PBEsol gives BaCa$_2$SrTaNbO$_9$ (P3m1) (remark: doubtful: the cell and its end members may not have kept one structure) a ΔE$_{mix}$ vs. P3m1 Ba$_3$SrTaNbO$_9$ and P3m1 Ca$_3$SrTaNbO$_9$ of 3.525 meV per atom.
r2SCAN+D3(BJ) gives Ba$_2$CaSrTaNbO$_9$ (P3m1) (remark: doubtful: the cell and its end members may not have kept one structure) a ΔE$_{mix}$ vs. P3m1 Ba$_3$SrTaNbO$_9$ and P3m1 Ca$_3$SrTaNbO$_9$ of 16.6 meV per atom.